DFT results

At the transition-state theory on rev-vdW-DF2//r2SCAN+rVV10 level, the etch step (*Si)2(*SiH)Si(OH) + HCl(g) → (*Si)2(*SiH)SiCl + H2O(g) (HCl replacing OH) on Si(100)-(2×1) with mixed OH/H termination, one OH and one H on every dimer, all OH on a common side of the row (1.18 nm² cell) (remark: r2SCAN+rVV10 missed its lab check on barriers) shows a log10 of the rate of crossing the barrier in s⁻¹ (from the gas at 1 Torr, per free site, 25 °C) of -0.6, a log10 of the rate of crossing the barrier in s⁻¹ (from the gas at 1 Torr, per free site, 250 °C) of 0.5, a log10 of the rate of crossing the barrier in s⁻¹ (from the gas at 1 Torr, per free site, 600 °C) of 1.2, a log10 of the rate constant of crossing the barrier in s⁻¹ (from the adsorbed state, 25 °C) of 1.7, a log10 of the rate constant of crossing the barrier in s⁻¹ (from the adsorbed state, 250 °C) of 6.2 and a log10 of the rate constant of crossing the barrier in s⁻¹ (from the adsorbed state, 600 °C) of 8.6.

According to transition-state theory on HSE06-D3(BJ)//r2SCAN+rVV10, the reaction O-H* + InMe3 → O-InMe2* + CH4 (first ligand exchange) on low-cristobalite SiO$_{2}$(101) with 4.9 single silanol groups per square nanometre (1.63 nm² cell) (remark: r2SCAN+rVV10 missed its lab check on barriers) has a log10 of the rate of crossing the barrier in s⁻¹ (from the gas at 1 Torr, per free site, 100 °C) of 3.1, a log10 of the rate of crossing the barrier in s⁻¹ (from the gas at 1 Torr, per free site, 200 °C) of 2.4, a log10 of the rate of crossing the barrier in s⁻¹ (from the gas at 1 Torr, per free site, 300 °C) of 1.9, a log10 of the rate of crossing the barrier in s⁻¹ (from the gas at 1 Torr, per free site, 400 °C) of 1.6, a log10 of the rate constant of crossing the barrier in s⁻¹ (from the adsorbed state, 100 °C) of 4.2 and a log10 of the rate constant of crossing the barrier in s⁻¹ (from the adsorbed state, 200 °C) of 5.8.

At the transition-state theory on HSE06-D3(BJ)//r2SCAN+rVV10 level, the etch step (*Ge)2(*SiH)GeF + HF(g) → (*Ge)2GeF2 + *SiH2 (HF breaking the Ge-Si dimer bond) on H-terminated Si$_{0.5}$Ge$_{0.5}$(100)-(2×1) surface with one H per dimer atom (1.22 nm² cell) (remark: r2SCAN+rVV10 missed its lab check on barriers; one random arrangement of the alloy) shows a log10 of the rate of crossing the barrier in s⁻¹ (from the gas at 1 Torr, per free site, 25 °C) of -16.3, a log10 of the rate of crossing the barrier in s⁻¹ (from the gas at 1 Torr, per free site, 250 °C) of -7.9, a log10 of the rate of crossing the barrier in s⁻¹ (from the gas at 1 Torr, per free site, 600 °C) of -3.4, a log10 of the rate constant of crossing the barrier in s⁻¹ (from the adsorbed state, 25 °C) of -12.8, a log10 of the rate constant of crossing the barrier in s⁻¹ (from the adsorbed state, 250 °C) of -1.8 and a log10 of the rate constant of crossing the barrier in s⁻¹ (from the adsorbed state, 600 °C) of 4.0.

At the transition-state theory on r2SCAN+rVV10 level, the reaction B(CH3)3(g) → B(CH3)2* + CH3* (dissociative adsorption) at the two atoms of one dimer (bare Ge and bare Ge) on otherwise hydrogen-covered germanium (001)-(2×1) surface (2.56 nm² cell) (remark: this method missed its lab check on barriers) shows a log10 of the rate of crossing the barrier in s⁻¹ (from the gas at 1 Torr, per free site, 300 °C) of -0.3, a log10 of the rate of crossing the barrier in s⁻¹ (from the gas at 1 Torr, per free site, 400 °C) of -0.2, a log10 of the rate of crossing the barrier in s⁻¹ (from the gas at 1 Torr, per free site, 500 °C) of -0.2, a log10 of the rate constant of crossing the barrier in s⁻¹ (from the adsorbed state, 300 °C) of 7.2, a log10 of the rate constant of crossing the barrier in s⁻¹ (from the adsorbed state, 400 °C) of 7.7 and a log10 of the rate constant of crossing the barrier in s⁻¹ (from the adsorbed state, 500 °C) of 8.0.